Simulation summary

Q: What does r²SCAN give for a (111)-oriented surface of ZrRu₃C (zirconium ruthenium carbide) in Pm3̄m (terminated by half a layer of C over ZrRu₃)?
A: The outer atoms move out from slab middle (C) is -0.16 Å.

Task: estimate the r²SCAN+rVV10 result for a (101)-oriented surface of Bi₂MnSe₄ (bismuth manganese selenide) in C2/m (terminated by Se over Se and Se).
Answer: outer atoms move out from slab middle (Se) 0.02 Å

Task: estimate the r²SCAN result for the (100) CuAl2-type FeGe₂ surface (terminated by Ge over Fe).
Answer: outer atoms move out from slab middle (Ge) 0.01 Å

Task: estimate the r²SCAN result for a (101)-oriented surface of PdO₂ (palladium oxide) in P4₂/mnm (terminated by O over Pd).
Answer: outer atoms move out from slab middle (O) 0.06 Å

Task: estimate the r²SCAN result for a (001)-oriented surface of TbCo₂In intermetallic in Pmma (terminated by In over Tb).
Answer: outer atoms move out from slab middle (In) -0.06 Å

Task: estimate the r²SCAN result for a (001)-oriented surface of Sc₆InS₃ (scandium indium sulfide) in P2₁/m (terminated by half a layer of Sc over half a layer of S, half a layer of Sc, half a layer of Sc, half a layer of S, half a layer of Sc and In).
Answer: outer atoms move out from slab middle (Sc) -0.07 Å

Q: What does r²SCAN+rVV10 give for the (10-1) surface of AuCrTe4 in P2/m (ending in half a plane of Au over Te)?
A: The outer atoms move out from slab middle (Au) is -0.97 Å.

Task: estimate the r²SCAN result for the (110) surface of antifluorite Li2Se in Fm-3m (ending in Li2Se over Li2Se).
Answer: outer atoms move out from slab middle (Li) -0.14 Å and outer atoms move out from slab middle (Se) -0.03 Å

Q: What does r²SCAN give for the (101) surface of TbNiGa in Pnma (ending in Tb over TbNi)?
A: The outer atoms move out from slab middle (Tb) is -0.16 Å.

Q: What does r²SCAN give for a (112)-oriented surface of WMn₂B₄ (tungsten manganese boride) in Immm (terminated by B over MnB)?
A: The outer atoms move out from slab middle (B) is -0.07 Å.

Task: estimate the r²SCAN result for the (100) A15 Nb₃Au surface (terminated by half a layer of Nb over Nb₂Au).
Answer: outer atoms move out from slab middle (Nb) -0.20 Å

Q: What does r²SCAN give for a (101̄1)-oriented surface of LiSr₃RuO₆ (lithium strontium ruthenium oxide) in R3̄c (terminated by half a layer of LiSr over O)?
A: The outer atoms move out from slab middle (Sr) is -0.03 Å and the outer atoms move out from slab middle (Li) is -0.41 Å.